First-principles data

r²SCAN predicts that ScPo in Fm-3m, no. 225 has a G-modulus of 22 GPa and an elastic modulus (E) of 58 GPa. r²SCAN, with independent particles predicts that TaPtGa in P6_3/mmc, no. 194 has an extinction coefficient κ of the film at a wavelength of 365 nm of 2.47 and a thin-film refractive index (n) at λ = 365 nm of 2.49. r²SCAN gives NaSc4B4O2N in P-3m1, no. 164 a theoretical density of 3.74 g/cm^3, an energy relative to competing phases of 70 meV/atom, an energy of cohesion of 6.15 eV atom⁻¹ and a N(E_F) of 0.19 per eV per atom. r²SCAN+rVV10 gives the L12 ZrIr3 (211) surface a work function Φ of 4.5 eV.